First-principles data

BEEF-vdW on rev-vdW-DF2 geometries run on clean α-Al2O3(0001) surface, ordered monolayer of the phosphonic acid C12H24F3O3P (R-PO(OH)2 → RPO3H* + H*, R = 12,12,12-trifluorododecyl, H* on a surface anion), areal density 3.41 nm⁻², 2-molecule supercell (remark: not checked against measurements; protons moved, so the layer isn't quite the equation's product; includes a rearrangement of the surface) finished: SAM formation energy per molecule vs the unfunctionalized surface and gas-phase precursor (negative if exothermic) = -4.14 eV
optB88-vdW on rev-vdW-DF2 geometries run on clean Ta(110) single-crystal surface, ordered monolayer of the carboxylic acid C5H10O2 (R-COOH → RCOO* + ½ H2, R = butyl), areal density 5.21 nm⁻², 2-molecule supercell (remark: not checked against measurements; a carboxylate has bent over, and binds through its carbon too) finished: SAM formation energy per molecule vs the unfunctionalized surface and gas-phase precursor (negative if exothermic) = -3.23 eV
rev-vdW-DF2 run on clean Ru(0001) single-crystal surface, ordered monolayer of the thiol C11H24OS (R-SH → RS* + ½ H2, R = 11-hydroxyundecyl), areal density 3.97 nm⁻², 1-molecule supercell (remark: not checked against measurements) finished: SAM formation energy per molecule vs the unfunctionalized surface and gas-phase precursor (negative if exothermic) = -3.11 eV, area-normalised energy of reaction between the uncoated substrate and the vapour (negative when exothermic) = -12.3 eV/nm², work function of the bare surface = 5.34 eV
optB88-vdW on rev-vdW-DF2 geometries run on pristine (001) facet of monoclinic-phase HfO2, ordered monolayer of the carboxylic acid C7H6O2 (R-COOH → RCOO* + H*, R = phenyl, H* on a surface anion), areal density 3.79 nm⁻², 2-molecule supercell (remark: not checked against measurements; includes a rearrangement of the surface) finished: SAM formation energy per molecule vs the unfunctionalized surface and gas-phase precursor (negative if exothermic) = -2.92 eV
optB88-vdW on rev-vdW-DF2 geometries run on clean Cu(111) single-crystal surface, ordered monolayer of the thiol C6H5F9S (R-SH → RS* + ½ H2, R = 1H,1H,2H,2H-perfluorohexyl), areal density 3.04 nm⁻², 1-molecule supercell (remark: not checked against measurements; without the metal adatoms that real thiolates bind) finished: SAM formation energy per molecule vs the unfunctionalized surface and gas-phase precursor (negative if exothermic) = -1.83 eV
r²SCAN+rVV10 on rev-vdW-DF2 geometries run on clean Au(111) single-crystal surface, ordered monolayer of the phosphonic acid C8H19O3P (R-PO(OH)2 → RPO3* + H2, R = octyl), areal density 3.92 nm⁻², 2-molecule supercell (remark: not checked against measurements; without the herringbone reconstruction) finished: SAM formation energy per molecule vs the unfunctionalized surface and gas-phase precursor (negative if exothermic) = 0.57 eV, work function of the bare surface = 5.30 eV
BEEF-vdW on rev-vdW-DF2 geometries run on bare monoclinic WO3(001), ordered monolayer of the sulfonic acid C4H10O3S (R-SO3H → RSO3* + H*, R = butyl, H* on a surface anion), 1.84 molecules per nm², 1 per cell (remark: not checked against measurements; protons moved, so the layer isn't quite the equation's product) finished: SAM formation energy per molecule vs the unfunctionalized surface and gas-phase precursor (negative if exothermic) = -1.10 eV
r²SCAN+rVV10 on rev-vdW-DF2 geometries run on clean Mo(110) single-crystal surface, ordered monolayer of the phosphonic acid C11H25O3P (R-PO(OH)2 → RPO3H* + ½ H2, R = undecyl), areal density 3.58 nm⁻², 1-molecule supercell (remark: not checked against measurements) finished: SAM formation energy per molecule vs the unfunctionalized surface and gas-phase precursor (negative if exothermic) = -3.66 eV, work function of the bare surface = 4.76 eV
optB88-vdW on rev-vdW-DF2 geometries run on pristine (100) face of TiN, ordered monolayer of the carboxylic acid C13H26O2 (R-COOH → RCOO* + ½ H2, R = dodecyl), areal density 4.48 nm⁻², 2-molecule supercell (remark: not checked against measurements) finished: SAM formation energy per molecule vs the unfunctionalized surface and gas-phase precursor (negative if exothermic) = -3.83 eV
rev-vdW-DF2 run on clean Ir(111) single-crystal surface, ordered monolayer of the thiol C8H18S (R-SH → RS* + ½ H2, R = octyl), areal density 5.24 nm⁻², 1-molecule supercell (remark: not checked against measurements; a thicker slab probably binds a little more strongly) finished: SAM formation energy per molecule vs the unfunctionalized surface and gas-phase precursor (negative if exothermic) = -2.19 eV, area-normalised energy of reaction between the uncoated substrate and the vapour (negative when exothermic) = -11.5 eV/nm²
optB88-vdW on rev-vdW-DF2 geometries run on (100)-oriented silicon (2x1 reconstruction, each dimer atom passivated by one hydrogen atom), ordered monolayer of the alkene C8H7F9 (Si-H* + R-CH=CH2 → Si-CH2CH2R*, R = 1H,1H,2H,2H-perfluorohexyl), areal density 2.26 nm⁻², 2-molecule supercell (remark: not checked against measurements) finished: SAM formation energy per molecule vs the unfunctionalized surface and gas-phase precursor (negative if exothermic) = -2.12 eV
optB88-vdW on rev-vdW-DF2 geometries run on (101)-oriented α-cristobalite SiO2 with 4.9 × 10¹⁴ single ≡Si-OH groups per cm², ordered monolayer of the aminosilane C10H17NSi (O-H* + R-SiMe2(NMe2) → O-SiMe2R* + HNMe2, R = phenyl), areal density 2.45 nm⁻², 2-molecule supercell (remark: not checked against measurements) finished: SAM formation energy per molecule vs the unfunctionalized surface and gas-phase precursor (negative if exothermic) = -1.27 eV